Computed values

We ran GGA-PBEsol on a single Ni atom adsorbed on the Ir(111) surface at a biaxial tensile strain of 3% (remark: the same calculation in r2SCAN+rVV10 missed its lab check on metal adatoms) and found that its ΔE<sub>ads</sub> from the free atom (negative = exothermic) is -4.886 eV.
When an In atom (bonded to 5 O; 2.84 Å from the defect) at interstitial H (charge +1; as a hydroxyl; nearest metals In at 2.6 Å, In at 2.7 Å, In at 2.7 Å, In at 2.8 Å and In at 2.9 Å) in amorphous indium zinc oxide with an atomic In:Zn ratio of 1:1 is calculated with HSE06 on r²SCAN geometries (remark: such values missed their lab check, which had only other elements; a learned potential made the glass), the indium-115 quadrupolar coupling C_Q is -252 MHz.
We ran r²SCAN on wurtzite-type GaN with strontium substituted on 8.33% and hafnium on 8.33% of the cation sites (fully relaxed, single Ga<sub>40</sub>Sr<sub>4</sub>Hf<sub>4</sub>N<sub>48</sub> SQS) (remark: not checked against measurements) and found that its unit-cell parameter a is 3.285 Å and its c-axis length is 5.270 Å.
When an ordered monolayer of the carboxylic acid C9H18O2 (R-COOH → RCOO* + H*, R = octyl, H* on a surface anion) on bare tetragonal SrTiO3(001), TiO2-ended (areal density 4.95 nm⁻², 3-molecule supercell) is calculated with rev-vdW-DF2 (remark: this kind of calculation missed its lab check; such tilts were far too large), the mean chain tilt from the substrate normal is 34 deg.
We ran r²SCAN on a Zn atom (bonded to 4 O; 3.79 Å from the defect) (the lower in coupling of 2 such) at an O vacancy with one H 3.4 Å away (charge -1; as H on metal; the missing O was bonded to 4 Zn; the metals nearest to the vacant site are In at 1.8 Å, Zn at 1.9 Å, Zn at 1.9 Å, Zn at 2.7 Å and Zn at 3.1 Å) in amorphous indium zinc oxide with an atomic In:Zn ratio of 1:3 (remark: such values missed their lab check; a learned potential made the glass; it may ionize in a larger cell; metals trap two of the electrons, and in HSE06 such forms are almost never as stable as charge +1; the sign means little, as η is near 1) and found that its zinc-67 quadrupolar coupling C_Q is -22.4 MHz and its quadrupolar asymmetry parameter η<sub>Q</sub> is 0.90.
When tungsten replacing gallium (WGa) in β-gallium oxide (space group C2/m, No. 12) (charge 0, spin 3/2, on the Ga site with 6 O at a mean 2.00 Å, about Cs symmetry, nucleus: W with 6 O at 2.07 to 2.14 Å, part of the defect and with the most spin) is calculated with DD-PBE0 on HSE06 geometries (remark: transition-metal guests' couplings missed their lab check; the orbital term is left out, and may be large; the isotropic part lacks core polarization), the axial part b of the tungsten-183 hyperfine interaction (A∥ = a<sub>iso</sub> + 2b) is 0.83 MHz.
We ran r²SCAN on oxygen in an interstitial position adjacent to titanium replacing silicon (O<sub>i</sub>–Ti<sub>Si</sub>) in 4H-silicon carbide (4H polytype, charge +1, Cs symmetry, local vibrational mode: the highest of 2, mainly a stretch of C-O) and found that its harmonic ¹⁶O → ¹⁸O isotope shift for the defect O atom is -29.2 cm-1 and its Δν<sub>harm</sub> (¹²C→¹³C, one C at 1.37 Å from defect O) is -24.7 cm-1.
When the cleavage of the Si-N bond in Si(NH<sub>2</sub>)<sub>3</sub>-NHSiH<sub>3</sub> (Si3N4 cluster model) by aqueous HF in the presence of H<sub>3</sub>PO<sub>4</sub> (1 M pre-complexed etchant, +3 explicit H2O, associative route) is calculated with ωB97M-V/C-PCM//B3LYP-D4 (remark: this method missed its lab check; probably overstates the barrier, as another protonated group would leave first; a deeper minimum may come first, from which it would be higher; ωB97M-V's Si-N barriers are far below those from measured etch rates), the activation free energy at 25 °C (largest rise from the reactants or any earlier minimum) is 66.1 kJ mol⁻¹ and the log10 of the Eyring rate constant per bond (s⁻¹) at 25 °C and 1 M preassociated etchant is 1.2.